* yttrium gold germanide (Y3Au2Ge4) (#12): r²SCAN absorption of a small sphere in water (400 to 700 nm) 15 μm²/μm³, absorption of a small sphere in water (700 to 1350 nm) 5.8 μm²/μm³
* ruthenia (#136): r²SCAN largest spin moment within a sphere 0.75 μB, mean spin splitting in the top 1 eV of filled states 0.141 eV, mean spin splitting in the bottom 1 eV of empty states 0.13 eV, best other order less best altermagnet 22 meV per magnetic atom
* Sc3Mg7 (C2/m): r²SCAN volume 23 Å³ per atom
* Sr2GdCu2IrO8 (#123): r²SCAN states at Fermi level with spin-orbit coupling 0.35 per eV per atom
* vanadium gallium boride (V5GaB2) (#140): r²SCAN permittivity at 633 nm (ε1) 4.0, permittivity at 633 nm (ε2) 22
* iron diboride (#194): r²SCAN log moment slope with log volume 4.21, hydrostatic bulk modulus 258 GPa
* Mn3Cr3V2O16 (P1): r2SCAN+U elastic constant (C11) 257 GPa, elastic constant (C12) 73.5 GPa, elastic constant (C13) 70.5 GPa, elastic constant (C22) 266 GPa, elastic constant (C23) 73.4 GPa, elastic constant (C33) 193 GPa
* Ba2SI2 (#166): HSE06 calculated band gap 3.6 eV
* potassium nickel ruthenium bromide (KNiRuBr6) (#149): r2SCAN+U+rVV10 energy of formation -0.8 eV per atom
* magnesium mercury telluride (MgHgTe2) (#31): r2SCAN+rVV10 electron mass (along a) 0.10 m_e, electron mass (along b) 0.13 m_e, electron mass (along c) 0.14 m_e
* manganese tin oxide (Mn5SnO8) (#5): r2SCAN+U net moment 0.0 μB per atom
* CuScSnTe2Se (#63): r2SCAN shifted to the HSE06 gap refractive index at 589 nm (along a) 5.68, refractive index at 589 nm (along b) 5.51, refractive index at 589 nm (along c) 6.13
* lead palladium bromide (PbPdBr6) (#15): r2SCAN + spin-orbit coupling valence spin splitting 0.00 meV, valence spin splitting coefficient α 0.00 eV Å, conduction spin splitting 0.00 meV, conduction spin splitting coefficient α 0.00 eV Å
* intermetallic Ni9CuZn2 (#123): r²SCAN width of hyperbolic range 0.00 eV, mean interband ε2 from 800 to 2500 nm 47
* SrCuAs2O7 (#14): r2SCAN+U electrons per atom (filled shells, Cu 3d) 9.2, band centre from the valence band top (filled shells, Cu 3d) -2.92 eV, electrons per atom (filled shells, As 4s) 0.5, band centre from the valence band top (filled shells, As 4s) -8.59 eV, electrons per atom (filled shells, As 4p) 1.2, band centre from the valence band top (filled shells, As 4p) -4.75 eV
* Fe2(SeO3)3·H2O (P21/c): r2SCAN+U shifted to the HSE06 gap refractive index at long wavelengths 1.91, electronic permittivity 3.64, refractive index at 589 nm 1.97, birefringence at long wavelengths 0.148, birefringence at 589 nm 0.166, Abbe number 17
* cesium beryllium protactinium oxide (Cs3Be2PaO6) (#164): r²SCAN bulk modulus 51 GPa
* intermetallic AgInSn (#8): HSE06 calculated band gap 0.0 eV
* intermetallic Y2Ir3CuGa4 (#115): r²SCAN states at Fermi level with spin-orbit coupling 0.53 per eV per atom
* intermetallic Ca2InSn (#225): r²SCAN wavelength (dip in reflectance) 440 nm, reflectance (dip in reflectance) 42 %
* strontium plutonium oxide (SrPuO4) (#12): r2SCAN+U nearest neighbours (Pu–O) 1.94 Å, nearest neighbours (Sr–O) 2.52 Å
* Ra2AlCmO5 (P21/m): r²SCAN energy of formation -3.2 eV per atom
* intermetallic Cr4Mn (#12): r²SCAN (remark: metallic, and in good metals electrons carry most of the heat) bulk over shear modulus 1.89, longitudinal sound speed 4.86 km/s, transverse sound speed 2.70 km/s, mean sound speed 3.01 km/s, Debye temperature 377 K, minimum lattice thermal conductivity 1.0 W/(m K)
* iron titanium oxide (Fe4Ti2O9) (#2): r2SCAN+U shifted to the HSE06 gap calculated onset above band gap 0.03 eV, onset of direct absorption at 10 per μm 1.70 eV, direct absorption at 589 nm 2.3 per μm, efficiency of an ideal solar cell 0.5 μm thick by direct absorption 29.9 %